At the HSE06 level, monoclinic MnCoNi₂Te₈ (C2/m) (remark: not the ground state) shows an average DOS within approximately ±0.4 eV of the Fermi level of 0.313 states/eV per atom, a spin polarisation in the vicinity of the Fermi level of 37.88 % and a maximum local spin moment of 3.897 μB.
At the PBEsol level, monoclinic AgIn (C2/m) shows a cell length a of 5.079 angstrom, a lattice parameter b of 3.489 angstrom, a cell length c of 4.848 angstrom, a crystallographic density D_x of 9.155 g/cm³, an average nearest-neighbor distance of 2.852 angstrom and a ∠(a, c) of the conventional cell of 109.9 °.
According to HSE06, cubic Rb₂HgSe (Fm3̄m) has an enthalpy of formation of -0.81 eV atom⁻¹.
According to LDA, GaSc3Se3Te3 (Pm) has a calculated E_g (direct) of 0.524 eV.
At the r2SCAN level, tetragonal HfAu₄Zn₃ (P4/mmm) shows an average DOS within approximately ±0.2 eV of the Fermi level of 0.402 states/eV per atom.
According to HSE12, rhombohedral Ga₃Al₂N₄P (R3m) ((101̄0) biaxial strain, ε = -1%) has a volume per atom of 12.2 Å³/atom.
According to PBEsol, rhombohedral V₄Cr (R3̄m) has an average DOS within approximately ±0.2 eV of the Fermi level of 1.367 states/eV per atom.
At the HSEsol+SOC level, Ba2MgSeO6 (Fm-3m) shows a calculated E_g (direct) of 2.807 eV.
At the HSE06 level, tetragonal Nb₅Fe (P4/mmm) ((001) biaxial strain, ε = +0.8%) shows a magnetic moment per atom of 0.08 μ_B/atom.
According to HISS, hexagonal Sr₂NiAuP₂ (P6̄m2) has an incompressibility of 78 GPa.
According to r²SCAN+SOC, L12 Pd₃Cu has a volume per atom of 14.1 Å³/atom.
According to MEAM (force field), trigonal Co₅Pd (P3̄m1) (P = 10 GPa) has a wavenumber of the lowest-lying optical phonon at the Brillouin zone centre (negative if imaginary) of 78.16 cm^-1.
At the r²SCAN+D3(BJ)-ATM level, wurtzite BeO (P6₃mc) (+6.75% shear, axes [11̄00] and [112̄0]) shows a strain energy of 16.41 meV per atom and a shear stress of 11.43 GPa.
According to r²SCAN+D3(BJ), BiSbTe3 (P2/m) has a cell length a of 7.522 angstrom, a lattice parameter b of 4.332 angstrom, a cell length c of 10.71 angstrom, a crystallographic density D_x of 6.987 g/cm³, an average nearest-neighbor distance of 3.046 angstrom and a ∠(a, c) of the conventional cell of 103.6 °.
According to r2SCAN, orthorhombic AlBAsSb (Pmm2) has a volume per atom of 20.8 Å³/atom.
At the SevenNet-l3i5 (machine-learned potential) level, tetragonal Au₃Cu (P4/mmm) shows a wavenumber of the lowest-lying optical phonon at the Brillouin zone centre (negative if imaginary) of 50.14 cm^-1.
At the PBEsol level, orthorhombic Ba₃Br₅Cl (Amm2) shows an enthalpy of formation of -2.42 eV atom⁻¹.
According to PET-OMat-S (machine-learned potential), monoclinic HfZr₂Ti₃Al₆ (C2/m) has an enthalpy of formation of -0.40 eV atom⁻¹.
At the PBEsol level, tetragonal HfZr₂TiO₈ (P4̄2m) ((100) biaxial strain, ε = -0.5%) shows a wavenumber of the lowest-lying optical phonon at the Brillouin zone centre (negative if imaginary) of 118.2 cm^-1, a ⟨ε_∞⟩ of 5.753 and a long-wavelength refractive index n_∞ averaged over polarisation directions of 2.398.
According to rSCAN, CeMg2Si2-type BaPd₂As₂ has an average DOS within approximately ±0.2 eV of the Fermi level of 0.330 states/eV per atom.
According to HSE06, triclinic OsSi₄Sb₄ (P1) has a calculated E_g (direct) of 1.632 eV.
According to PBEsol, trigonal MgTlBiCl₆ (P312) (under biaxial strain of +2.4% in the (112̄0) plane, other dimensions fixed) has a strain energy of 4.029 meV per atom and a ⟨σ_∥⟩ (tension positive) of 0.835 GPa.
At the PBEsol level, monoclinic Tl₂HfZrS₄Cl₂ (Pm) shows an incompressibility of 30 GPa.
At the r2SCAN level, cubic Ni₂CuSb (Fm3̄m) shows a cell length a of 5.924 angstrom, a crystallographic density D_x of 9.671 g/cm³ and an average nearest-neighbor distance of 2.565 angstrom.
According to HSE06, tetragonal Sc₃Pd₂Au (P4/mmm) has an enthalpy of formation of -0.98 eV atom⁻¹.
At the r²SCAN+D3(BJ) level, monoclinic Hg₃As₂I₂ (C2/m) (P = 1 GPa) (remark: without LO-TO splitting) shows a highest-frequency Γ mode without LO–TO splitting of 229 cm^-1.
According to r2SCAN, orthorhombic SrMgSn (Pnma) has an incompressibility of 40 GPa.
At the PBEsol+SOC level, tetragonal La₃ZnIn₂ (P4/mmm) shows an average DOS within approximately ±0.2 eV of the Fermi level of 0.870 states/eV per atom.
At the r2SCAN level, Mo3GaC2 (P63/mmc) shows a crystallographic density D_x of 8.539 g/cm³, an average nearest-neighbor distance of 2.223 angstrom, a cell length a of 3.069 angstrom, a cell length c of 18.20 angstrom and a mean first-shell distance ⟨R⟩ for the Mo site of 2.142 angstrom.
In the lab, unstrained InGaZnO4 (R-3m) shows a band gap of 3.5 eV (single crystal). At the HSE06 level, InGaZnO4 (R3m) (-4.5% uniaxial strain along [11-20], other dimensions held) shows a calculated E_g (direct) of 3.131 eV, a strain energy of 21.47 meV per atom and an axial stress under uniaxial loading (tensile positive) of -13.59 GPa.
According to PET-OMAD-S (machine-learned potential), orthorhombic In₂B₃P₅ (Imm2) has a shear modulus (VRH average) of 63.91 GPa, a Hill Young's modulus E_H of 159.3 GPa, a Voigt-Reuss-Hill Poisson ratio ν_VRH of 0.247, a longitudinal sound velocity v_l (polycrystalline) of 6.580 km/s, a transverse wave speed c_T in a polycrystalline solid of 3.816 km/s and a Debye temperature Θ_D from the average sound velocity of 502.7 K.
According to PBEsol, AgCdAlTe3 (Cm) (remark: without LO-TO splitting) has a highest-frequency Γ mode without LO–TO splitting of 323 cm^-1.